Computed values

Task: estimate the PBEsol result for Cd2 Cu1 Pd1 (Fm-3m).
Answer: mass per unit volume 10.23 g/cm3 and total density of states (TDOS) at EF 0.32 per eV per atom